DFT results

Crystal	Symmetry	Case	Method	Remark	Maximum zone-center phonon frequency (no LO-TO splitting) [cm⁻¹]
OsSi	Pm-3m	-	LAK	without LO-TO splitting	237
hexagonal YMn3Nb3Ge6	No. 183	-	MACE-MPA-0 (machine-learned potential)	without LO-TO splitting	299
MnSnTa2O8	C2/m	-	PET-OMat-S (machine-learned potential)	without LO-TO splitting	899
cubic BeSO4	No. 216	-	r2SCAN	without LO-TO splitting	1207
tetragonal Ba2InTaO6	No. 123	-	PET-MAD-S 1.6 (machine-learned potential)	without LO-TO splitting	754
Th2BiN2	I4/mmm	-	PBEsol	without LO-TO splitting	547
tetragonal PdPt	No. 123	on the lattice of NiPt	EAM (force field)	without LO-TO splitting	259
B1 ZrN	-	+2% biaxial strain in the (001) plane	LDA	without LO-TO splitting	533